Simulation summary

interstitial O near the interface of monoclinic HfO2(001) on amorphous SiO2, 0.1 Å into the amorphous SiO2 from interface 2, bonded to 2 Si at charge 0, bonded to 2 Si at charge -2 | hybrid DFT (HSE06) (remark: one site in one model; a metastable level; includes a wider rearrangement of the stack; the defect moves or rebonds away from this site; its depth differs with its charge; this method missed its lab check) | transition level above valence band of monoclinic HfO2 (-1/-2) 0.21 eV | transition level below conduction band of monoclinic HfO2 (-1/-2) 5.47 eV | transition level above valence band of amorphous SiO2 (-1/-2) 0.82 eV | transition level below conduction band of amorphous SiO2 (-1/-2) 6.66 eV